crystal  space group  system  theory  remark  result
CCrNZr  R3m, no. 160  neutral N vacancy (VN), 28-atom cell  DFT-PBEsol  not the ground state  electronic DOS in a window of about ±0.4 eV centered on the Fermi energy 0.579 states/eV per atom; DOS spin polarization near EF 42.75 %; cell spin magnetic moment 12.97 μ_B; maximum spin magnetic moment on a single atom 1.848 μ_B
MgSc2Ge2  P4/mbm  (100) surface, 13.9 Å film  DFT-PBEsol  -  electron work function 3.34 eV
GePdPt  P4/nmm, no. 129  (100) surface, 5.7 Å film  DFT-PBEsol  doubtful  electronic DOS in a window of about ±0.2 eV centered on the Fermi energy 0.450 states/eV per atom
AlCoRh₂  -  (11-20)-oriented film, about 8 Å thick, with Ni for the outermost Al  DFT-PBEsol  -  average distance from each atom to its closest neighbor 2.405 Å; thickness between the outermost atoms 6.665 Å; distance from a substituent to the closest unsubstituted atom of the slab 2.337 Å